Calculated properties

Co on the Hf site in m-hafnia (net spin 4 μB at charge -1 and 3 μB at charge -2) was studied in DD-r2SCAN (remark: the host also self-traps holes; such barriers missed their lab check, and real ones can be far lower), where its activation barrier for capture of a hole at charge -2, Marcus model equals 0.57 eV.